Relaxed structures from a DFT study of Sr on Hf's site next to interstitial H in HfZrO4 (Pc); polar orthorhombic phase, Hf and Zr in alternate (001) planes

They can include metastable forms, forms that only their symmetry keeps from distorting, and reference structures, such as a clean host or a free molecule. Many lattices were held, and may come from another functional. Learned potentials proposed many of the starting structures, and made any amorphous part.

A supercell with the defect (1 H, 23 Hf, 96 O, 1 Sr and 24 Zr atoms, net moment 1 μB), relaxed in HSE06:
145
Lattice="-5.2731 -10.1022 5.0861 -5.25 5.0511 -10.1482 5.2808 -5.0511 -10.1641" pbc="T T T"
Zr -0.134 -1.182 -17.765
O -1.333 -4.812 -16.498
O -1.383 0.2 -16.449
O -0.694 -2.178 -15.926
Hf -2.36 -6.068 -15.2
Hf 0.235 -3.853 -15.248
Hf -2.427 -1.176 -15.214
O -3.814 -5.216 -13.958
O -1.176 -4.827 -13.964
O -3.814 -0.18 -13.962
O -1.186 0.188 -13.947
O -1.907 -7.218 -13.452
O -4.556 -2.877 -13.414
O 0.717 -2.867 -13.431
O -1.928 -2.163 -13.401
O -4.494 -7.877 -13.094
Zr -0.15 -6.248 -12.695
Zr 2.473 -3.889 -12.72
Zr -2.78 -3.846 -12.655
Zr -0.148 -1.178 -12.688
Zr -2.782 1.19 -12.667
Zr -2.794 -8.91 -12.642
Zr -5.435 -6.218 -12.64
O 3.728 -5.01 -11.513
O -4.03 -10.301 -11.367
O -1.386 -9.925 -11.414
O -4.035 -5.233 -11.389
O 1.176 -5.219 -11.424
O -1.421 -4.874 -11.413
O -4.029 -0.196 -11.405
O -1.393 0.188 -11.402
O -0.716 -7.244 -10.879
O -3.346 -2.858 -10.854
O 1.981 -2.875 -10.868
O -5.974 -2.212 -10.877
O -0.702 -2.201 -10.879
O -5.976 -7.224 -10.806
O -3.322 2.146 -10.814
O -3.293 -7.962 -10.716
Hf 0.193 -8.92 -10.193
Hf 0.174 -3.89 -10.157
Hf -2.451 -11.272 -10.15
Hf -5.082 -8.93 -10.143
Hf 2.796 -6.253 -10.144
Hf -2.45 -6.228 -10.133
Hf -5.075 -3.878 -10.134
Hf -2.438 -1.17 -10.147
Hf -5.074 1.169 -10.126
O -3.836 -10.294 -8.859
O -1.217 -9.883 -8.914
O 1.369 -5.272 -8.901
O -3.84 -5.246 -8.878
O -6.471 -4.883 -8.887
O -1.208 -4.868 -8.89
O -3.825 -0.206 -8.884
O -6.455 0.138 -8.883
O -1.2 0.174 -8.892
O 3.905 -5 -8.787
O -1.899 -12.282 -8.357
O 0.697 -7.951 -8.355
O 3.357 -7.318 -8.37
O 0.734 -2.86 -8.385
O -1.922 -2.189 -8.354
O -4.578 -7.939 -8.291
O -7.206 -7.215 -8.316
O -1.937 -7.207 -8.305
O -4.556 -2.895 -8.332
O -7.175 -2.202 -8.346
O -4.562 2.15 -8.314
Zr -0.122 -11.236 -7.752
Zr -8.037 -3.953 -7.714
Zr -2.826 -8.894 -7.627
Zr 2.487 -8.931 -7.63
Zr -0.154 -6.254 -7.609
Zr -5.422 -6.231 -7.588
Zr -2.773 -3.881 -7.608
Zr 2.471 -3.922 -7.631
Zr -5.399 -1.203 -7.594
Zr -0.156 -1.194 -7.612
Zr -2.782 1.178 -7.623
O 1.286 -10.313 -6.361
O -9.159 -5.347 -6.426
O -4.05 -10.279 -6.306
O -1.371 -9.917 -6.324
O 1.232 -5.251 -6.337
O -4.02 -5.248 -6.33
O -1.393 -4.884 -6.331
O -6.64 -4.792 -6.321
O -4.009 -0.185 -6.337
O -1.393 0.187 -6.341
O -0.75 -11.84 -5.839
O -3.343 -7.928 -5.78
O 1.924 -7.922 -5.788
O -0.715 -7.279 -5.784
O -5.986 -7.216 -5.781
O -3.33 -2.864 -5.803
O 1.911 -2.869 -5.812
O -8.397 -2.831 -5.783
O -0.712 -2.205 -5.814
O -3.331 2.19 -5.787
O -5.924 -2.133 -5.734
H -7.739 -3.417 -5.378
Sr 0.031 -13.882 -5.053
Hf -5.108 -8.897 -5.053
Hf 0.203 -8.944 -5.058
Hf -7.748 -6.215 -5.059
Hf -2.441 -6.237 -5.068
Hf -5.041 -3.865 -5.063
Hf 0.189 -3.877 -5.067
Hf -2.436 -1.181 -5.074
Hf -2.571 -11.25 -5.007
O -3.875 -10.252 -3.778
O -1.245 -9.892 -3.799
O -3.824 -5.224 -3.822
O -6.466 -4.851 -3.822
O -1.189 -4.885 -3.82
O -3.838 -0.197 -3.82
O -1.2 0.18 -3.83
O -9.057 -5.287 -3.719
O -1.903 -12.326 -3.316
O -4.563 -7.905 -3.258
O 0.702 -2.88 -3.264
O -1.918 -2.212 -3.309
O -7.177 -7.245 -3.249
O -1.943 -7.208 -3.247
O -4.552 -2.881 -3.25
Zr -2.794 -8.895 -2.508
Zr -5.436 -6.217 -2.535
Zr -0.15 -6.231 -2.536
Zr -2.773 -3.876 -2.54
Zr -0.158 -1.182 -2.505
O -4.056 -10.285 -1.274
O -4.036 -5.245 -1.272
O -1.402 -4.873 -1.258
O -1.432 -9.921 -1.237
O -3.359 -7.923 -0.674
O -5.976 -7.224 -0.681
O -3.366 -2.872 -0.73
O -0.713 -2.211 -0.703
Hf -2.473 -11.31 -0.003
Hf -5.113 -8.941 -0.009
Hf -2.431 -6.241 0
O -3.869 -10.29 1.199
O -3.846 -5.242 1.23
O -4.572 -7.949 1.884
